{"formula": "Co adatom on Rh(110)", "xc": "GGA-PBEsol", "remark": "the same calculation in r2SCAN+rVV10 missed its lab check on metal adatoms", "E_ads (vs. isolated atom, negative = bound) [eV]": -5.188}
{"formula": "IrSi", "sg": "Pnma, orthorhombic", "case": "W interstitial", "xc": "r²SCAN", "q_Bader(W) [e]": 0.38, "W site moment, m(W) [μ_B]": 0, "relaxation volume [Å³]": 24.2, "closest W-Si contact [Å]": 2.33, "closest W-Ir contact [Å]": 2.47}
{"formula": "low quartz (O₂Si)", "case": "complex formed by Ge at the Si position and C at the Si position, overall spin moment 1 μB when the defect charge is +1, 0 μB when it is 0", "xc": "r²SCAN", "remark": "from an extrapolated curve; such values missed their lab check", "Franck–Condon energy E_FC in final charge state +1, from the ground-state geometry of initial charge state 0 [eV]": 1.59}
{"formula": "non-crystalline In–Ga–Zn oxide with [In]:[Ga]:[Zn] = 1:2:1", "case": "Ga atom (bonded to 4 O; 2.37 Å from the defect) at interstitial H (charge -1; as a hydroxyl; nearest metals Ga at 2.4 Å, Ga at 2.5 Å, In at 3.1 Å, Ga at 3.3 Å and Ga at 3.3 Å)", "xc": "HSE06 on r2SCAN geometries", "remark": "such values missed their lab check; a learned potential made the glass; metals trap two of the electrons, and in HSE06 such forms are almost never as stable as charge +1; includes a lasting rearrangement of the glass", "quadrupole interaction constant C_Q of the ⁷¹Ga nucleus [MHz]": -9.1}
{"formula": "Nb adatom on a freestanding 2H-MoS₂ monolayer", "xc": "HSE", "remark": "such values missed their lab check", "(2+/+) CTL above the VBM [eV]": 0.19, "(2+/+) CTL below the CBM [eV]": 2.03, "ε(+2/+1) − E_vac [eV]": -6.18}
{"formula": "V_O near the SiO₂/Ge(001) interface", "case": "0.5 Å into the amorphous SiO2 from interface 1, total charge 0, reaction: Si-Ge + H2O → Si-OH + H-Ge", "xc": "r2SCAN + transition-state theory with a kT/h prefactor", "remark": "one path at one site in one model; may include a change elsewhere in the stack; more than one step, with one saddle converged; not checked against measurements", "log₁₀ of the forward reaction rate (s⁻¹) including zero-point energy at 125 °C": 0.7, "log₁₀ of the forward reaction rate (s⁻¹) including zero-point energy at 400 °C": 5.9, "log10(k_reverse [s⁻¹]) at 125 °C, incl. ZPE": -4.4, "log10(k_reverse [s⁻¹]) at 400 °C, incl. ZPE": 2.9}
{"formula": "Cu(Ta) Σ11 (332)/[1-10] symmetric tilt grain boundary, fcc Cu host with Ta at the boundary", "case": "solute swapped for a Cu atom 1.1 Å from the plane of the boundary, one per 1.20 nm² of boundary area", "xc": "r²SCAN", "remark": "this method missed its lab check", "E_seg vs. substitutional solute in bulk Cu (E_seg < 0: segregation favored) [eV]": -0.24}
{"formula": "amorphous Ga₂O₃", "case": "O atom (bonded to 3 Ga at 1.85 to 1.95 Å), quenched sample no. 8, free of defects", "xc": "r2SCAN with semicore states", "remark": "such values missed their lab check; a learned potential made the glass", "C_Q(¹⁷O) [MHz]": 5.01}
{"formula": "non-crystalline In–Ga–Zn oxide with [In]:[Ga]:[Zn] = 1:3:6", "case": "O atom (neighbours Ga at 1.95 Å (which has 5 O), In at 2.10 Å (5 O), Zn at 2.13 Å (4 O), Zn at 2.13 Å (4 O); 3.1 Å from the defect) at an O vacancy holding one H (charge +1; as H on metal; the missing O was bonded to 3 In and 1 Zn; nearest metals In at 2.2 Å, In at 2.5 Å, Zn at 2.5 Å, In at 2.5 Å and In at 3.0 Å)", "xc": "r²SCAN", "remark": "such values missed their lab check; a learned potential made the glass", "C_Q(¹⁷O) [MHz]": -2.15, "η_Q": 0.23}
{"formula": "second intermediate in the aqueous oxidation of the Ge-Si bond of Ge(SiH3)2(OH)-SiH3 (a cluster model of SiGe) by H2O2 with HF", "case": "3 further explicit waters, etchant at 1 mol/L, its parts already together, multistep oxidation; at this point: with the bond broken and nothing in its place", "xc": "B3LYP-D4/C-PCM", "internuclear distance of the scissile Ge–Si bond to the leaving group [Å]": 3.956}
{"formula": "diamond cubic Si", "sg": "Fd-3m, cubic", "case": "complex formed by Sn at a substitutional site and Au at a substitutional site, minimum-energy configuration at every charge state", "xc": "HSE", "remark": "the spin is unsure", "lowest principal value of the elastic dipole tensor for q = -1, E_F = E_VBM (positive = expansive) [eV]": -3.1, "second-largest principal value of the elastic dipole tensor P_ij at q = -1 with the Fermi level at the valence band edge (positive sign for expansion) [eV]": 13.3, "maximum principal elastic dipole, charge -1, E_F − E_VBM = 0 (positive for expansion) [eV]": 14.4}
{"formula": "monoclinic HfO₂", "sg": "P2₁/c, monoclinic", "case": "complex formed by a Li interstitial and Ti at the Hf position, overall spin moment 1 μB when the defect charge is +2, 0 μB when it is +1", "xc": "r²SCAN", "remark": "the same atoms are lower as another defect; one charge would lose its carrier to a band; such energies were too low in their lab check", "E_em for electron capture at q = +2 (vertical, if radiative) [eV]": 3.95}
{"formula": "single Si adatom on monolayer MoTe₂", "xc": "rev-vdW-DF2", "remark": "not checked against measurements; functionals disagree on its spin", "E_ads (vs. isolated atom, negative = bound) [eV]": -1.370}
{"formula": "bare germanium (001) wafer surface, 2×1 reconstructed", "case": "reaction P(SiH3)3(g) → P(SiH3)2* + SiH3* (dissociative adsorption; the two halves go to facing atoms of two dimer rows) at whichever two nearby dimer atoms give the lowest path (bare Ge and bare Ge), periodic surface cell, 2.56 nm²", "xc": "HSE06-D3(BJ)//r2SCAN+rVV10", "remark": "not checked against measurements", "energy of adsorption before reaction, with negative values for bound states [eV]": -1.79, "energy of reaction, from isolated reactants to product [eV]": -1.83, "energy of reaction from isolated reactants to product, at the best site identified [eV]": -2.52}
{"formula": "(0001) face of wurtzite-structure ZnO after hydroxylation, carrying 5.6 OH bridges per nm²", "case": "surface Zn atom (bonded to 4 O, and to I of the adsorbate; 1.1 Å below the adsorbate-free surface's top heavy atom) beside the adsorbed product of the step O-H* + SnI4 → O-SnI3* + HI, 0.92 nm⁻² coverage", "xc": "r2SCAN ΔSCF on r2SCAN+rVV10 geometries", "remark": "its lab check passed, but had no case like this; the slab has an unscreened polarization field; the slab's own field lowers the top's lines by roughly 0.2 eV against the substrate's; its calibration, in a metal, may not carry over; the product may have lower forms", "BE(Zn 2p3/2) relative to E_vac of the surface prior to adsorption (single-line experimental calibration) [eV]": 1024.48}
{"formula": "NZr", "sg": "Fm-3m, cubic", "case": "under isotropic tensile stress", "xc": "r²SCAN", "remark": "past the first instability in r2SCAN", "effective elastic constant of the slowest sound wave at a mean linear strain of 8% [GPa]": 38.5, "effective elastic constant of the slowest sound wave at a mean linear strain of 12% [GPa]": -3.6}
{"formula": "m-O₂Zr", "case": "complex formed by a missing O atom and Mg at the Zr position, charge +1, spin 1/2, on the O site with 3 Zr at a mean 2.09 Å, about C1 symmetry, nucleus: Zr with 7 O at 2.09 to 2.34 Å, 3.9 Å from the atom with the most spin", "xc": "PBEsol on HSE06 geometries", "remark": "this charge is never the stable one", "integrated spin magnetization in the atom's Voronoi volume [electrons]": -0.001}
{"formula": "pristine am-Al₂O₃ surface", "case": "surface Al atom (bonded to 5 O; 2.4 Å below the adsorbate-free surface's top heavy atom) beside intact adsorbed PH3, 0.90 nm⁻² coverage", "xc": "PBEsol ΔSCF on r2SCAN+rVV10 geometries", "remark": "its lab check passed, but had no case like this; one small patch, and a learned potential made the glass; its calibration, in a metal, may not carry over", "BE(Al 2p3/2) relative to E_vac of the surface prior to adsorption (single-line experimental calibration) [eV]": 80.03}
{"formula": "non-crystalline In–Ga–Zn oxide with [In]:[Ga]:[Zn] = 5:1:6", "case": "O atom (bonded to 1 In and 3 Zn; 2.59 Å from the defect) at interstitial H (charge -1; as H on metal; nearest metals Zn at 1.7 Å, Zn at 1.8 Å, Zn at 2.9 Å, Zn at 2.9 Å and In at 3.1 Å)", "xc": "LAK on r2SCAN geometries", "remark": "such values missed their lab check; a learned potential made the glass; usually not the lowest form at this charge", "C_Q(¹⁷O) [MHz]": 1.73}
{"formula": "bixbyite In₂O₃", "sg": "Ia-3, cubic", "case": "complex formed by a missing In atom and Mo at the In position, charge +1, spin 1/2, on the In site with 6 O at a mean 2.18 Å and the In site with 6 O at a mean 2.19 Å, about C1 symmetry, nucleus: In with 6 O at 2.11 to 2.22 Å, 2.16 Å from the atom with the most spin", "xc": "DD-PBE0 on HSE06 geometries", "remark": "this charge is never the stable one", "quadrupolar coupling constant C_Q of ¹¹⁵In [MHz]": -107, "integrated spin magnetization in the atom's Voronoi volume [electrons]": -0.006}
{"formula": "Si0.5Ge0.5(100)-(2×1), with one H on each dimer atom, then modified (added HCl: 0.8 per nm²)", "case": "recoil ejection of SiCl from the surface, kick along the outward normal to the group SiCl as a whole, which has 1 Si-Si and 2 Si-Ge bonds to the surface and whose Si lies 1.93 Å below the highest atom, 1.22 nm² cell at 0 K, one trajectory after a recoil of 8.763 eV", "xc": "r2SCAN molecular dynamics", "max atomic displacement (slab atoms, at the time of SiCl escape) [Å]": 1.48}
{"formula": "4H-SiC", "sg": "P63mc", "case": "Mg on Si's site next to Si on C's site, 4H polytype, charge +3, spin 1/2, on the quasi-cubic site of C and the quasi-cubic site of Si, about Cs symmetry", "xc": "r2SCAN on HSE06 geometries", "net spin magnetization summed over all C sites [electrons]": 0.27, "net spin magnetization summed over all Mg sites [electrons]": 0.13, "net spin magnetization summed over all Si sites [electrons]": 0.60}
{"formula": "first intermediate on the reaction path for Si–Ge cleavage by NH₂O⁻(aq) in SiGe modeled as the SiH₃-GeH₃ cluster", "case": "3 further explicit waters, etchant at 1 mol/L, associative path; at this point: adduct", "xc": "ωB97M-V/SMD//B3LYP-D4", "Si–Ge(leaving group) Wiberg bond index": 0.74, "IAO partial charge of the central Si [e]": 0.68, "intrinsic atomic orbital (IAO) charge of the departing germanium [e]": 0.00, "Wiberg bond index of the newly formed Si–O bond": 0.40}
{"formula": "gas-phase reaction BCl₂OCH₃ + CH₃OH → BCl(OCH₃)₂ + HCl", "xc": "ωB97M-V//ωB97X-D3(BJ)", "transmission coefficient κ (Eckart tunneling, highest TS, 100 °C)": 1.3, "transmission coefficient κ (Eckart tunneling, highest TS, 200 °C)": 1.2, "transmission coefficient κ (Eckart tunneling, highest TS, 300 °C)": 1.1, "transmission coefficient κ (Eckart tunneling, highest TS, 400 °C)": 1.1}
{"formula": "gaseous Hf2(acac)2(OiPr)6", "case": "from the crystal with space group P-1, 1 formula unit per primitive cell, hypothetical packing copied from the Zr analogue", "xc": "rev-vdW-DF2", "dipole moment [D]": 0.00, "lowest harmonic frequency ω_min [cm^-1]": 15, "d_avg(Hf–O) [Å]": 2.083, "mean bridged Hf···Hf interatomic distance [Å]": 3.441}
{"formula": "MgZn7Se8", "sg": "F-43m", "case": "Ga on Zn's site, an ordered alloy, on the 24g site with 4 Se neighbours at a mean 2.46 Å", "xc": "r²SCAN", "remark": "this charge state isn't settled", "distance between Ga and its nearest neighbor Se in the 0 charge state [Å]": 2.57, "Ga displacement from the ideal lattice site, charge state 0 [Å]": 0.08}
{"formula": "HfN", "sg": "Fm-3m", "case": "V migration by the vacancy mechanism, on Hf's site, paired with a vacancy of Hf", "xc": "r²SCAN", "remark": "this method missed its lab check", "Q at fixed vacancy concentration [eV]": 4.01}
{"formula": "CNTi₂", "sg": "I4₁/amd, tetragonal", "case": "Ge at the Ti position, alloy with an ordered atomic arrangement", "xc": "PBEsol on r2SCAN geometries", "remark": "not checked against measurements", "solution energy of Ge relative to bulk Ge and bulk Ti [eV]": 5.55}
{"formula": "InP", "sg": "F-43m, cubic", "case": "Al substituting for In at the In core of a 30° Shockley partial, Burgers vector 1/6⟨112⟩, line along ⟨110⟩, glide plane (111), core structure: glide set, with its core atoms paired along the line, one defect per 16.7 Å of line", "xc": "HSE06 on r2SCAN geometries", "remark": "the same calculation in r2SCAN missed its lab check in Si", "dislocation binding energy for a Fermi level 0.83 eV above the valence band maximum, positive if attractive [eV]": 0.16, "dislocation binding energy for a Fermi level 1.33 eV above the valence band maximum, positive if attractive [eV]": 0.14}
{"formula": "Ruddlesden-Popper Sr₅Ti₄O₁₃ with 4 Sr replaced by Ba per 2 formula units", "case": "lowest-energy arrangement found, fully relaxed cell, Fmm2", "xc": "r2SCAN+rVV10", "remark": "not checked against measurements", "effective coordination number (ECoN) of Ba": 12.0, "maximum displacement d_max of Ba from its ideal site [Å]": 0.04, "average length of the bonds to titanium [Å]": 1.965, "min. Ti bond length [Å]": 1.899, "effective coordination number (ECoN) of Ti": 5.8, "maximum displacement d_max of Ti from its ideal site [Å]": 0.12}
{"formula": "hydroxylated hexagonal La2O3(0001), with 10.0 OH per nm²", "case": "surface O atom (bonded to 2 La, and to Zr of the adsorbate; 0.1 Å below the adsorbate-free surface's top heavy atom) beside the adsorbed product of the step O-H* + O-Zr(C5H5)(NMe2)2* → (O)2Zr(C5H5)(NMe2)* + HNMe2 (earlier: ZrCp(NMe2)3 binds at O-H and loses NMe2 as HNMe2), coverage 0.83 per nm²", "xc": "r2SCAN+rVV10", "remark": "one of several forms of this termination; the surface is metastable, as it has a lower form; the product may have lower forms", "bond length d(O-La) [Å]": 2.46, "O(surface)-Zr(adsorbate) bond distance [Å]": 1.97}
{"formula": "non-crystalline In–Ga–Zn oxide with [In]:[Ga]:[Zn] = 3:2:1", "case": "O atom (bonded to 4 In; 3.78 Å from the defect) at an O vacancy holding one H (charge -1; as H on metal; the missing O was bonded to 1 In, 1 Ga and 1 Zn; nearest metals In at 1.7 Å, Ga at 1.8 Å, Ga at 2.7 Å, Ga at 3.1 Å and In at 3.7 Å)", "xc": "r²SCAN", "remark": "such values missed their lab check; a learned potential made the glass; metals trap two of the electrons, and in HSE06 such forms are almost never as stable as charge +1; includes a lasting rearrangement of the glass; the sign means little, as η is near 1", "C_Q(¹⁷O) [MHz]": 2.72, "η_Q": 1}